Relaxed structures from a DFT study of K on Ga's site in GaAl3P4 (P-43m)

They can include metastable forms and reference structures, such as a clean host or a free molecule. Learned potentials proposed many of the starting structures, and made any amorphous part.

A periodic cell (Al18Ga5KP24, charge -2), relaxed in r2SCAN with forces of up to 0.14 eV/Å left:
48
Lattice="-5.4726 -5.4726 5.4726 -5.4726 5.4726 5.4726 -5.4726 0 -10.9453" pbc="T T T"
P -9.418 3.874 -6.99
P -6.834 1.304 -6.89
Ga -5.466 -0.013 -5.548
Al -8.18 2.66 -5.504
Al -8.173 -2.721 -5.423
P -4.156 1.344 -4.183
P -6.78 -1.341 -4.115
P -9.572 1.332 -4.103
P -12.444 3.891 -3.956
P -9.327 -3.894 -3.836
Al -2.804 -0.016 -2.811
Al -10.915 -2.718 -2.69
Al -13.657 -0.086 -2.725
Al -8.212 -0.033 -2.746
Al -10.978 2.655 -2.707
P -4.081 -1.408 -1.372
P -6.846 1.371 -1.411
P -9.568 4.045 -1.378
P -6.833 -4.107 -1.313
P -9.594 -1.328 -1.311
P -12.33 1.314 -1.311
Ga -5.461 0.012 -0.085
Al -8.216 -2.727 0.009
Al -8.209 2.704 0.005
Ga -10.962 -0.002 0.057
P -6.821 -1.298 1.285
P -4.092 1.306 1.309
P -12.329 -1.399 1.375
P -9.58 1.359 1.399
P -6.848 4.055 1.384
Al -10.937 -2.743 2.716
Al -5.495 -2.681 2.663
Al -2.76 -0.092 2.727
Al -8.208 -0.031 2.746
Al -5.431 2.656 2.711
Al -13.648 -0.012 2.788
Al -10.951 2.724 2.755
P -7.294 -3.684 3.652
P -4.128 -1.403 4.128
P -9.663 -1.312 4.122
P -6.845 1.335 4.105
K -5.604 -5.176 5.306
Al -8.283 -2.682 5.451
Ga -10.99 0.014 5.525
Ga -5.473 -0.033 5.472
Al -8.228 2.662 5.524
P -6.819 -1.4 6.82
P -9.601 1.306 6.888

A periodic cell (Al18Ga5KP24, atomic moments summing to 1 μB), relaxed in r2SCAN:
48
Lattice="-5.4726 -5.4726 5.4726 -5.4726 5.4726 5.4726 -5.4726 0 -10.9453" pbc="T T T"
P -6.848 1.301 -6.867
P -9.598 -1.421 -6.815
K -10.913 -4.874 -5.49
Al -8.09 -2.677 -5.489
Ga -5.447 -0.005 -5.527
Al -8.226 2.684 -5.518
P -4.129 1.368 -4.155
P -6.771 -1.331 -4.092
P -9.581 1.335 -4.109
P -12.37 3.984 -4.044
P -9.136 -3.728 -3.649
Al -2.821 -0.1 -2.835
Al -5.489 2.72 -2.757
Al -13.674 -0.108 -2.726
Al -8.213 -0.006 -2.75
Al -10.986 2.683 -2.746
Al -10.978 -2.677 -2.624
P -4.088 -1.416 -1.357
P -12.321 1.304 -1.352
P -6.843 1.36 -1.393
P -9.583 4.043 -1.372
P -9.576 -1.319 -1.314
Ga -5.455 0.006 -0.066
Al -8.208 -2.729 -0.002
Al -8.209 2.699 -0.003
Ga -10.961 0.009 0.056
P -12.329 -1.412 1.348
P -6.842 -1.319 1.31
P -4.101 1.299 1.346
P -9.575 1.359 1.389
P -6.833 4.045 1.365
Al -5.444 -2.679 2.622
Al -2.738 -0.109 2.714
Al -8.207 -0.008 2.746
Al -5.436 2.679 2.737
Al -13.595 -0.099 2.831
Al -10.931 2.719 2.751
P -7.278 -3.739 3.659
P -4.034 3.97 4.021
P -9.645 -1.336 4.088
P -6.838 1.334 4.104
P -12.287 1.366 4.152
Al -8.327 -2.681 5.489
Ga -10.963 -0.007 5.52
Ga -5.469 -0.023 5.466
Al -8.19 2.686 5.514
P -6.813 -1.419 6.804
P -9.569 1.304 6.864

A periodic cell (Al18Ga5KP24, charge +2, atomic moments summing to 2 μB), relaxed in r2SCAN:
48
Lattice="-5.4726 -5.4726 5.4726 -5.4726 5.4726 5.4726 -5.4726 0 -10.9453" pbc="T T T"
P -6.796 1.326 -6.873
Al -8.118 -2.649 -5.501
Ga -5.426 -0.001 -5.494
Al -8.133 2.656 -5.447
P -6.791 -1.313 -4.099
P -9.577 1.363 -4.113
P -9.232 -3.76 -3.769
Al -13.609 0.027 -2.794
Al -2.81 -0.04 -2.813
Al -5.474 -2.732 -2.743
Al -10.965 -2.642 -2.662
Al -8.205 0.011 -2.744
Al -10.906 2.655 -2.666
Al -5.476 2.736 -2.741
P -4.114 -1.371 -1.378
P -6.85 1.387 -1.393
P -9.566 4.095 -1.378
P -6.814 -4.076 -1.336
P -9.564 -1.31 -1.331
P -12.31 1.32 -1.313
Ga -5.496 0.005 -0.068
Al -8.206 -2.716 -0.007
K -16.38 -0.006 0.038
Al -8.21 2.723 -0.01
Ga -10.917 0.007 0.068
P -9.592 -4.071 1.331
P -6.853 -1.318 1.328
P -4.11 1.323 1.316
P -12.312 -1.373 1.364
P -9.567 1.396 1.387
P -6.854 4.095 1.356
Al -5.453 -2.657 2.661
Al -8.216 0.007 2.731
Al -5.526 2.656 2.654
Al -13.598 -0.033 2.808
Al -2.811 0.022 2.788
P -7.148 -3.808 3.795
P -3.795 3.764 3.773
P -4.14 -1.377 4.14
P -9.621 -1.326 4.085
P -6.849 1.361 4.102
Al -8.29 2.662 5.425
Al -8.292 -2.665 5.49
Ga -10.975 -0.007 5.484
Ga -5.476 0.028 5.467
P -6.811 -1.376 6.799
P -9.613 1.33 6.862
P -7.164 3.762 7.155

A periodic cell (Al18Ga5KP24, charge +4, atomic moments summing to 1 μB), relaxed in r2SCAN:
48
Lattice="-5.4726 -5.4726 5.4726 -5.4726 5.4726 5.4726 -5.4726 0 -10.9453" pbc="T T T"
Al -8.287 -0.083 -8.047
P -6.746 1.287 -6.89
Al -8.21 -2.574 -5.514
Ga -5.417 -0.053 -5.492
Al -8.078 2.637 -5.51
P -9.476 1.31 -4.174
P -6.764 -1.369 -4.105
P -9.34 -3.89 -3.951
P -12.671 3.426 -3.445
Al -2.816 -0.104 -2.832
Al -8.123 0.002 -2.771
Al -10.975 -2.694 -2.741
Al -10.564 2.705 -2.723
P -12.562 1.815 -1.829
P -14.773 -1.601 -1.595
P -6.829 -4.066 -1.382
P -9.542 -1.347 -1.437
P -6.801 1.354 -1.374
P -4.061 -1.389 -1.311
P -9.439 4.134 -1.331
Al -8.199 -2.72 -0.037
Ga -5.443 -0.004 -0.033
Al -8.14 2.695 -0.002
K -0.51 -0.175 0.059
Ga -10.666 -0.212 0.212
P -9.579 -4.056 1.329
P -12.314 -1.377 1.332
P -6.902 -1.296 1.33
P -4.035 1.265 1.367
P -9.544 1.409 1.377
P -6.826 4.045 1.385
Al -10.943 -2.737 2.731
Al -5.477 -2.646 2.654
Al -13.597 0.002 2.745
Al -5.452 2.646 2.697
Al -8.197 0.045 2.776
Al -10.909 2.738 2.758
P -7.311 -3.702 3.657
P -9.649 -1.299 4.068
P -6.849 1.412 4.146
P -4.276 -1.337 4.193
Ga -11.082 -0.041 5.447
Al -8.346 -2.643 5.496
Ga -5.555 0.055 5.514
Al -8.327 2.577 5.537
P -6.875 -1.371 6.823
P -9.774 1.286 6.806
Al -8.271 0.052 8.072

A periodic cell (Al18Ga5KP24, charge -1, atomic moments summing to 0.5 μB), relaxed in r2SCAN with forces of up to 0.12 eV/Å left:
48
Lattice="-5.4726 -5.4726 5.4726 -5.4726 5.4726 5.4726 -5.4726 0 -10.9453" pbc="T T T"
Al -8.2 -0.09 -8.191
P -6.821 1.311 -6.859
P -9.424 3.91 -6.946
P -9.584 -1.394 -6.796
Ga -10.94 -0.021 -5.464
Ga -5.469 -0.043 -5.533
Al -8.178 2.67 -5.485
Al -8.176 -2.761 -5.414
P -4.154 1.375 -4.176
P -12.278 -1.392 -4.112
P -6.793 -1.361 -4.101
P -9.563 1.331 -4.093
P -9.434 -4.009 -3.955
P -12.423 3.881 -3.921
Al -2.839 -0.051 -2.848
Al -10.897 -2.758 -2.711
Al -13.649 -0.081 -2.702
Al -8.203 -0.03 -2.742
Al -10.942 2.653 -2.682
Al -5.483 2.739 -2.75
P -4.067 -1.411 -1.358
P -6.836 1.367 -1.392
P -9.541 4.055 -1.363
P -6.837 -4.102 -1.331
P -9.594 -1.341 -1.341
P -12.302 1.306 -1.309
Ga -5.45 0.011 -0.077
Al -8.219 -2.716 -0.02
Al -8.199 2.707 0.015
Ga -10.954 -0.026 0.056
P -6.836 -1.304 1.299
P -4.075 1.293 1.327
P -12.329 -1.397 1.387
P -9.574 1.359 1.392
P -6.827 4.057 1.396
Al -5.424 -2.634 2.635
Al -8.2 0.007 2.748
Al -5.398 2.67 2.735
Al -13.668 0.004 2.762
Al -10.941 2.721 2.751
P -7.35 -3.605 3.584
P -9.647 -1.309 4.105
P -6.829 1.349 4.112
K -5.821 -5.225 5.179
Al -8.31 -2.635 5.509
Ga -10.995 0.014 5.514
Al -8.202 2.665 5.543
P -9.595 1.297 6.881

A periodic cell (Al18Ga5KP24, charge +1, atomic moments summing to 0.5 μB), relaxed in r2SCAN:
48
Lattice="-5.4726 -5.4726 5.4726 -5.4726 5.4726 5.4726 -5.4726 0 -10.9453" pbc="T T T"
P -6.844 1.305 -6.844
Al -8.133 -2.647 -5.461
Ga -5.437 -0.009 -5.487
Al -8.173 2.643 -5.428
P -6.808 -1.309 -4.076
P -9.615 1.362 -4.085
P -4.14 1.381 -4.114
P -9.232 -3.735 -3.69
Al -2.832 -0.068 -2.782
Al -13.598 -0.011 -2.814
Al -5.495 -2.743 -2.722
Al -8.238 0.012 -2.726
Al -11.02 2.737 -2.738
Al -5.505 2.732 -2.727
Al -11 -2.674 -2.63
P -4.113 -1.421 -1.353
P -6.867 1.372 -1.367
P -9.599 4.058 -1.359
P -6.844 -4.091 -1.315
P -9.594 -1.312 -1.304
P -12.348 1.344 -1.332
K -15.953 0.241 -0.268
Ga -5.495 -0.025 -0.062
Al -8.238 -2.728 0.018
Al -8.233 2.712 0.016
Ga -10.977 0.021 0.053
P -6.881 -1.326 1.342
P -4.115 1.283 1.321
P -12.346 -1.375 1.38
P -9.6 1.369 1.397
P -6.862 4.08 1.38
Al -5.477 -2.662 2.67
Al -2.732 -0.07 2.707
Al -5.533 2.618 2.666
Al -13.65 -0.056 2.831
Al -8.239 0.003 2.761
P -3.742 3.677 3.706
P -7.182 -3.821 3.813
P -4.115 -1.388 4.115
P -9.646 -1.337 4.113
P -6.871 1.352 4.128
Ga -5.447 0.014 5.439
Al -8.314 -2.683 5.514
Ga -10.98 -0.005 5.517
Al -8.208 2.73 5.538
P -6.786 -1.394 6.783
P -9.611 1.335 6.872
P -6.875 4.066 6.864

A periodic cell (Al18Ga5KP24, charge +1, atomic moments summing to 1.5 μB), relaxed in r2SCAN:
48
Lattice="-5.4726 -5.4726 5.4726 -5.4726 5.4726 5.4726 -5.4726 0 -10.9453" pbc="T T T"
P -6.831 1.296 -6.857
Al -8.121 -2.643 -5.474
Ga -5.447 -0.015 -5.489
Al -8.152 2.613 -5.415
P -6.798 -1.322 -4.064
P -9.61 1.354 -4.077
P -4.153 1.386 -4.122
P -9.224 -3.76 -3.706
Al -2.849 -0.067 -2.792
Al -13.587 -0.016 -2.818
Al -5.481 -2.746 -2.707
Al -8.232 0.006 -2.721
Al -11.013 2.733 -2.74
Al -5.511 2.734 -2.724
Al -10.992 -2.673 -2.633
P -6.867 1.373 -1.365
P -9.599 4.055 -1.358
P -6.834 -4.088 -1.302
P -4.113 -1.41 -1.337
P -9.592 -1.324 -1.311
P -12.339 1.333 -1.332
K -16.039 0.3 -0.333
Ga -5.494 -0.012 -0.053
Al -8.233 -2.725 0.02
Al -8.233 2.712 0.019
Ga -10.965 0.014 0.055
P -6.878 -1.317 1.342
P -4.115 1.295 1.342
P -12.345 -1.374 1.377
P -9.599 1.37 1.4
P -6.865 4.086 1.383
Al -5.474 -2.656 2.66
Al -2.723 -0.083 2.7
Al -5.551 2.612 2.67
Al -8.24 0.004 2.762
Al -13.626 -0.061 2.857
P -3.756 3.674 3.74
P -7.222 -3.789 3.774
P -4.114 -1.385 4.112
P -9.651 -1.333 4.111
P -6.876 1.35 4.136
Ga -5.448 0.007 5.446
Al -8.325 -2.678 5.511
Ga -10.977 0.004 5.521
Al -8.206 2.73 5.541
P -6.789 -1.401 6.781
P -6.851 4.066 6.847
P -9.601 1.33 6.882

A periodic cell (Al18Ga5KP24, charge +3, atomic moments summing to 0.5 μB), relaxed in r2SCAN with forces of up to 0.19 eV/Å left:
48
Lattice="-5.4726 -5.4726 5.4726 -5.4726 5.4726 5.4726 -5.4726 0 -10.9453" pbc="T T T"
Al -8.312 -0.074 -8.051
P -6.772 1.284 -6.907
Al -8.234 -2.578 -5.496
Ga -5.423 -0.026 -5.512
Al -8.076 2.642 -5.507
P -9.476 1.319 -4.164
P -6.763 -1.363 -4.121
P -9.371 -3.925 -3.977
P -12.687 3.407 -3.418
Al -8.119 0 -2.771
Al -2.801 -0.048 -2.828
Al -10.971 -2.708 -2.745
Al -10.584 2.704 -2.717
P -12.586 1.815 -1.818
P -14.784 -1.592 -1.584
P -6.831 -4.062 -1.39
P -9.537 -1.353 -1.436
P -6.796 1.377 -1.404
P -4.045 -1.374 -1.326
P -9.445 4.132 -1.341
Ga -5.454 0.014 -0.054
Al -8.187 -2.721 -0.024
Al -8.133 2.706 -0.01
K -0.566 -0.26 0.099
Ga -10.645 -0.218 0.217
P -9.58 -4.085 1.303
P -12.298 -1.371 1.327
P -6.865 -1.286 1.311
P -4.047 1.285 1.357
P -9.53 1.41 1.375
P -6.833 4.062 1.383
Al -10.911 -2.74 2.712
Al -5.499 -2.631 2.655
Al -13.6 0.005 2.736
Al -5.467 2.655 2.696
Al -8.186 0.024 2.765
Al -10.905 2.747 2.752
P -7.2 -3.758 3.765
P -9.632 -1.313 4.08
P -6.857 1.411 4.149
P -4.279 -1.33 4.194
Ga -11.069 -0.04 5.428
Al -8.321 -2.643 5.498
Ga -5.552 0.054 5.522
Al -8.342 2.572 5.54
P -6.875 -1.36 6.842
P -9.789 1.294 6.81
Al -8.286 0.052 8.073

A periodic cell (Al18Ga5KP24, charge +3, atomic moments summing to 1.5 μB), relaxed in r2SCAN:
48
Lattice="-5.4726 -5.4726 5.4726 -5.4726 5.4726 5.4726 -5.4726 0 -10.9453" pbc="T T T"
Al -8.316 -0.076 -8.064
P -6.773 1.286 -6.919
Al -8.22 -2.551 -5.51
Ga -5.425 -0.008 -5.511
Al -8.08 2.639 -5.52
P -9.485 1.317 -4.177
P -6.759 -1.355 -4.119
P -9.33 -3.868 -3.938
P -12.689 3.406 -3.428
Al -2.805 -0.051 -2.814
Al -8.122 0.007 -2.776
Al -10.98 -2.68 -2.733
Al -10.578 2.699 -2.713
P -12.583 1.808 -1.816
P -14.786 -1.616 -1.615
P -6.829 -4.062 -1.387
P -9.531 -1.347 -1.431
P -6.807 1.378 -1.401
P -4.058 -1.376 -1.321
P -9.452 4.141 -1.339
Al -8.196 -2.731 -0.015
Ga -5.471 0.004 -0.049
Al -8.142 2.709 -0.01
K -0.41 -0.251 0.165
Ga -10.666 -0.199 0.2
P -9.584 -4.093 1.312
P -12.308 -1.371 1.319
P -6.88 -1.293 1.312
P -4.056 1.276 1.351
P -9.543 1.412 1.373
P -6.841 4.061 1.381
Al -10.916 -2.743 2.713
Al -5.509 -2.642 2.653
Al -13.591 0.002 2.744
Al -5.478 2.643 2.675
Al -8.198 0.021 2.761
Al -10.906 2.752 2.755
P -7.17 -3.798 3.8
P -9.63 -1.322 4.078
P -6.867 1.413 4.138
P -4.286 -1.33 4.185
Ga -11.068 -0.054 5.427
Al -8.319 -2.663 5.496
Ga -5.568 0.056 5.509
Al -8.347 2.577 5.534
P -6.883 -1.36 6.836
P -9.79 1.292 6.805
Al -8.292 0.053 8.068

A periodic cell (Al18Ga5KP24, charge +1, atomic moments summing to 1.5 μB), relaxed in r2SCAN:
48
Lattice="-5.4726 -5.4726 5.4726 -5.4726 5.4726 5.4726 -5.4726 0 -10.9453" pbc="T T T"
K -5.599 0.003 -10.759
P -6.821 1.294 -6.891
Al -8.137 -2.689 -5.515
Ga -5.449 -0.028 -5.52
Al -8.18 2.661 -5.508
P -4.132 1.363 -4.174
P -6.801 -1.348 -4.123
P -9.581 1.337 -4.138
P -9.259 -3.807 -3.806
Al -2.801 -0.055 -2.838
Al -8.214 -0.019 -2.767
Al -5.484 2.702 -2.768
Al -10.977 -2.681 -2.689
Al -10.915 2.607 -2.676
P -4.11 -1.398 -1.405
P -9.577 -1.344 -1.356
P -6.85 1.347 -1.411
P -9.577 4.066 -1.401
P -12.333 1.284 -1.34
Ga -5.491 -0.028 -0.075
Al -8.214 -2.743 -0.025
Ga -10.947 -0.037 0.04
Al -8.221 2.688 -0.036
P -12.331 -1.416 1.346
P -6.855 -1.351 1.314
P -4.115 1.3 1.299
P -6.867 4.048 1.335
P -9.584 1.351 1.355
Al -5.47 -2.708 2.649
Al -8.226 -0.024 2.712
Al -10.949 2.71 2.708
Al -5.495 2.66 2.662
Al -13.612 -0.056 2.779
Al -2.842 -0.017 2.782
P -7.129 -3.864 3.797
P -3.94 3.863 3.887
P -9.633 -1.359 4.066
P -4.162 -1.411 4.127
P -6.848 1.329 4.073
P -12.295 1.366 4.118
Al -8.308 2.609 5.398
Al -8.29 -2.696 5.458
Ga -10.993 -0.048 5.465
Ga -5.495 -0.016 5.462
P -6.835 -1.397 6.794
P -9.627 1.286 6.835
P -7.219 3.677 7.175
Al -8.194 -0.044 8.166

A periodic cell (Al18Ga5KP24, atomic moments summing to 1 μB), relaxed in r2SCAN with forces of up to 0.11 eV/Å left:
48
Lattice="-5.4726 -5.4726 5.4726 -5.4726 5.4726 5.4726 -5.4726 0 -10.9453" pbc="T T T"
P -6.809 1.299 -6.873
Al -8.108 -2.66 -5.486
Ga -5.414 -0.014 -5.539
Al -8.153 2.655 -5.486
P -6.768 -1.315 -4.114
P -9.574 1.36 -4.121
P -9.224 -3.775 -3.753
Al -2.804 -0.054 -2.833
Al -13.597 -0.042 -2.809
Al -8.208 0.004 -2.766
Al -10.982 2.726 -2.77
Al -10.972 -2.684 -2.676
P -4.078 -1.409 -1.392
P -12.316 1.343 -1.367
P -6.834 1.371 -1.413
P -9.554 4.052 -1.395
P -6.81 -4.092 -1.338
P -9.577 -1.316 -1.35
Ga -5.45 -0.004 -0.102
Al -8.209 -2.715 -0.024
Ga -10.946 0.019 0.016
Al -8.193 2.711 -0.017
P -9.593 -4.089 1.304
P -12.314 -1.378 1.342
P -6.843 -1.305 1.293
P -4.098 1.294 1.299
P -6.828 4.08 1.349
P -9.572 1.373 1.364
Al -5.452 -2.649 2.621
Al -10.947 -2.734 2.705
Al -2.704 -0.072 2.677
Al -8.208 0.008 2.726
Al -5.471 2.647 2.663
Al -10.935 2.729 2.725
Al -13.61 -0.048 2.797
P -7.218 -3.75 3.716
P -3.803 3.771 3.787
P -4.087 -1.389 4.082
P -9.625 -1.326 4.081
P -6.837 1.353 4.089
K -5.189 -5.112 5.151
Ga -5.425 0.004 5.415
Al -8.294 -2.671 5.487
Ga -10.948 0.014 5.494
Al -8.176 2.724 5.503
P -6.769 -1.381 6.757
P -6.849 4.048 6.841
P -9.568 1.339 6.852

A periodic cell (Al18Ga5KP24, atomic moments summing to 1 μB), relaxed in r2SCAN:
48
Lattice="-5.4726 -5.4726 5.4726 -5.4726 5.4726 5.4726 -5.4726 0 -10.9453" pbc="T T T"
K -5.713 0.251 -10.448
P -6.832 1.348 -6.889
Al -8.122 -2.645 -5.516
Ga -5.453 0.034 -5.513
Al -8.235 2.738 -5.545
P -6.784 -1.308 -4.108
P -9.575 1.37 -4.12
P -9.167 -3.704 -3.718
Al -8.203 0.026 -2.752
Al -2.772 0.002 -2.802
Al -5.458 -2.714 -2.733
Al -10.938 2.632 -2.672
Al -10.959 -2.611 -2.646
P -4.098 -1.347 -1.38
P -6.84 1.393 -1.395
P -9.59 4.098 -1.39
P -6.813 -4.065 -1.33
P -9.561 -1.285 -1.311
P -12.329 1.3 -1.314
Al -8.2 -2.702 0.01
Ga -5.473 0.034 -0.04
Al -8.211 2.736 -0.015
Ga -10.952 0.014 0.085
P -9.596 -4.081 1.317
P -6.83 -1.304 1.327
P -4.103 1.37 1.333
P -12.334 -1.397 1.36
P -9.567 1.395 1.385
P -6.859 4.079 1.367
Al -10.941 -2.727 2.72
Al -5.493 -2.704 2.68
Al -8.206 0.007 2.737
Al -5.437 2.747 2.742
Al -13.59 -0.035 2.81
Al -2.86 -0.002 2.802
P -7.073 -3.888 3.855
P -9.629 -1.314 4.094
P -6.837 1.367 4.093
P -4.109 4.071 4.092
P -4.185 -1.38 4.155
Al -8.267 -2.681 5.428
Al -8.297 2.645 5.422
Ga -10.988 -0.006 5.502
Ga -5.517 0.012 5.508
P -6.862 -1.373 6.837
P -9.616 1.319 6.858
P -7.242 3.696 7.205
Al -8.251 -0.063 8.243

A periodic cell (Al18Ga5KP24, charge -1, atomic moments summing to 0.5 μB), relaxed in r2SCAN with forces of up to 0.14 eV/Å left:
48
Lattice="-5.4726 -5.4726 5.4726 -5.4726 5.4726 5.4726 -5.4726 0 -10.9453" pbc="T T T"
Al -8.261 -0.037 -8.149
P -6.823 1.341 -6.883
P -9.5 3.998 -6.901
P -9.607 -1.38 -6.782
Ga -5.485 -0.024 -5.541
Al -8.194 2.71 -5.518
Al -8.187 -2.762 -5.433
Ga -10.966 -0.011 -5.45
P -12.298 -1.383 -4.103
P -6.797 -1.364 -4.118
P -9.557 1.343 -4.116
P -9.491 -4.042 -4.039
P -12.634 3.686 -3.722
Al -2.802 -0.006 -2.862
Al -8.19 -0.016 -2.759
Al -10.878 -2.744 -2.743
Al -13.674 -0.067 -2.702
Al -10.9 2.622 -2.654
P -6.84 -4.09 -1.373
P -4.053 -1.38 -1.383
P -9.571 -1.339 -1.361
P -6.826 1.375 -1.408
P -9.548 4.082 -1.379
P -12.299 1.293 -1.303
Ga -5.449 0.02 -0.078
K -0.643 0.049 -0.055
Al -8.202 -2.716 -0.03
Ga -10.948 -0.043 0.048
Al -8.199 2.716 -0.011
P -9.621 -4.1 1.275
P -6.812 -1.307 1.285
P -4.059 1.328 1.304
P -12.329 -1.397 1.378
P -9.563 1.359 1.367
P -6.834 4.062 1.369
Al -5.409 -2.653 2.638
Al -10.939 -2.734 2.706
Al -13.681 0.027 2.719
Al -8.183 0.005 2.722
Al -10.922 2.731 2.729
Al -5.386 2.707 2.718
P -7.25 -3.647 3.622
P -9.636 -1.301 4.082
P -6.814 1.363 4.088
Al -8.275 -2.627 5.455
Ga -11.014 0.005 5.472
Al -8.251 2.626 5.481
P -9.61 1.283 6.844

A periodic cell (Al18Ga5KP24, charge -1, atomic moments summing to 0.5 μB), relaxed in r2SCAN with forces of up to 0.11 eV/Å left:
48
Lattice="-5.4726 -5.4726 5.4726 -5.4726 5.4726 5.4726 -5.4726 0 -10.9453" pbc="T T T"
P -6.8 1.312 -6.889
Al -8.191 2.683 -5.553
Al -8.111 -2.634 -5.534
Ga -5.406 0.02 -5.512
K -10.676 -5.434 -5.02
P -6.767 -1.304 -4.12
P -9.577 1.37 -4.124
P -9.104 -3.616 -3.665
Al -8.203 0.02 -2.758
Al -2.713 0.029 -2.753
Al -10.971 -2.627 -2.663
Al -10.991 2.657 -2.711
P -4.079 -1.374 -1.398
P -6.829 1.365 -1.387
P -9.572 4.082 -1.414
P -9.562 -1.301 -1.316
P -12.317 1.293 -1.324
Al -8.186 -2.715 0.006
Ga -5.452 -0.023 -0.045
Al -8.21 2.723 -0.024
Ga -10.951 0 0.071
P -9.562 -4.091 1.339
P -6.822 -1.34 1.343
P -4.101 1.332 1.3
P -12.341 -1.4 1.36
P -9.568 1.371 1.377
P -6.864 4.066 1.357
Al -5.506 -2.751 2.717
Al -10.942 -2.743 2.721
Al -8.199 -0.009 2.736
Al -2.792 -0.034 2.728
Al -5.458 2.682 2.68
Al -10.921 2.75 2.731
Al -13.568 -0.002 2.826
P -3.968 3.909 3.914
P -6.904 -4.04 4.009
P -9.598 -1.36 4.09
P -4.145 -1.365 4.116
P -6.84 1.358 4.09
P -12.239 1.383 4.165
Al -8.205 -2.751 5.403
Ga -10.937 -0.048 5.519
Ga -5.481 -0.004 5.467
Al -8.268 2.661 5.459
P -6.828 -1.372 6.797
P -9.607 1.307 6.85
P -7.124 3.804 7.069
Al -8.204 -0.056 8.187

A periodic cell (Al18Ga5KP24, charge -2), relaxed in r2SCAN with forces of up to 0.16 eV/Å left:
48
Lattice="-5.4726 -5.4726 5.4726 -5.4726 5.4726 5.4726 -5.4726 0 -10.9453" pbc="T T T"
P -6.837 1.342 -6.905
Al -8.147 -2.641 -5.475
Ga -5.434 0.06 -5.531
Al -8.22 2.702 -5.541
K -10.801 -5.124 -5.152
P -6.766 -1.267 -4.143
P -9.595 1.369 -4.113
P -9.057 -3.573 -3.589
Al -8.227 0.001 -2.759
Al -2.782 0.018 -2.788
Al -5.512 -2.708 -2.725
Al -10.936 -2.634 -2.662
Al -13.692 -0.069 -2.72
Al -11.014 2.682 -2.717
P -4.113 -1.369 -1.385
P -6.86 1.387 -1.401
P -9.592 4.09 -1.403
P -9.612 -1.257 -1.284
P -12.343 1.328 -1.312
Ga -5.472 0.027 -0.055
Al -8.21 -2.69 -0.016
Al -8.235 2.737 -0.016
Ga -10.974 0.047 0.09
P -9.587 -4.065 1.313
P -6.838 -1.299 1.317
P -4.108 1.352 1.316
P -12.355 -1.38 1.365
P -9.59 1.406 1.41
P -6.875 4.076 1.365
Al -10.961 -2.724 2.711
Al -5.523 -2.707 2.689
Al -2.785 -0.062 2.717
Al -8.223 -0.001 2.742
Al -5.466 2.698 2.708
Al -13.618 0.014 2.811
P -7.047 -3.933 3.876
P -4.044 3.96 3.991
P -4.153 -1.368 4.116
P -9.643 -1.33 4.102
P -6.86 1.357 4.099
P -12.27 1.367 4.188
Al -8.249 -2.715 5.402
Ga -10.957 0.004 5.541
Ga -5.496 -0.008 5.477
Al -8.268 2.681 5.484
P -6.847 -1.381 6.816
P -9.598 1.327 6.879
P -7.041 3.882 6.985

A periodic cell (Al18Ga5KP24, charge -2), relaxed in r2SCAN:
48
Lattice="-5.4726 -5.4726 5.4726 -5.4726 5.4726 5.4726 -5.4726 0 -10.9453" pbc="T T T"
P -6.81 1.318 -6.881
K -10.933 -5.353 -5.466
Ga -5.437 0.009 -5.53
Al -8.172 2.673 -5.512
Al -8.159 -2.683 -5.446
P -6.772 -1.311 -4.12
P -9.575 1.357 -4.108
P -9.28 -3.805 -3.804
Al -8.213 -0.009 -2.751
Al -2.775 0.024 -2.793
Al -10.921 -2.681 -2.687
Al -5.476 -2.729 -2.728
Al -13.649 -0.051 -2.743
Al -10.978 2.668 -2.697
P -4.08 -1.386 -1.387
P -6.843 1.377 -1.402
P -9.561 4.073 -1.387
P -6.812 -4.095 -1.312
P -9.592 -1.3 -1.307
P -12.321 1.321 -1.304
Ga -5.455 0.01 -0.078
Al -8.207 -2.707 -0.003
Al -8.209 2.724 -0.004
Ga -10.958 0.011 0.071
P -9.602 -4.093 1.308
P -6.824 -1.298 1.3
P -4.094 1.322 1.297
P -12.335 -1.384 1.378
P -9.573 1.378 1.397
P -6.855 4.073 1.377
Al -10.943 -2.73 2.72
Al -5.496 -2.682 2.682
Al -2.769 -0.052 2.736
Al -8.204 -0.009 2.744
Al -5.44 2.668 2.689
Al -13.638 0.024 2.786
P -7.121 -3.82 3.809
P -3.898 3.847 3.888
P -4.128 -1.371 4.125
P -9.642 -1.316 4.11
P -6.843 1.358 4.1
Al -8.253 -2.685 5.435
Ga -10.976 0.008 5.522
Ga -5.472 -0.015 5.468
Al -8.246 2.671 5.505
P -6.815 -1.371 6.813
P -9.608 1.318 6.876
P -7.048 3.846 7.049

A periodic cell (Al18Ga5KP24, atomic moments summing to 1 μB), relaxed in r2SCAN:
48
Lattice="-5.4726 -5.4726 5.4726 -5.4726 5.4726 5.4726 -5.4726 0 -10.9453" pbc="T T T"
P -9.58 -1.392 -6.834
P -6.83 1.294 -6.844
K -10.628 -5.165 -5.764
Ga -5.437 -0.015 -5.501
Al -8.136 -2.66 -5.448
Al -8.17 2.642 -5.448
P -6.793 -1.316 -4.08
P -9.602 1.357 -4.087
P -4.143 1.381 -4.132
P -9.252 -3.777 -3.719
Al -2.824 -0.053 -2.791
Al -13.613 -0.036 -2.786
Al -5.489 -2.748 -2.715
Al -8.236 -0.002 -2.73
Al -11.011 2.723 -2.734
Al -5.5 2.731 -2.731
Al -10.993 -2.685 -2.644
P -4.104 -1.415 -1.36
P -6.862 1.364 -1.377
P -9.58 4.05 -1.36
P -6.834 -4.096 -1.304
P -9.603 -1.321 -1.308
P -12.344 1.34 -1.328
Ga -5.478 -0.015 -0.067
Al -8.231 -2.721 0.014
Al -8.221 2.707 0.017
Ga -10.971 0.017 0.053
P -6.867 -1.314 1.334
P -4.124 1.29 1.331
P -12.341 -1.381 1.378
P -9.595 1.367 1.401
P -6.856 4.079 1.38
Al -5.481 -2.662 2.666
Al -2.727 -0.076 2.707
Al -5.508 2.636 2.687
Al -13.636 -0.047 2.832
Al -8.232 0 2.764
P -7.211 -3.785 3.781
P -3.796 3.732 3.784
P -9.649 -1.335 4.115
P -6.862 1.349 4.126
Ga -5.445 -0.002 5.445
Al -8.311 -2.684 5.515
Ga -10.971 0.009 5.524
Al -8.204 2.722 5.537
P -6.793 -1.385 6.788
P -9.595 1.335 6.883
P -6.872 4.045 6.871
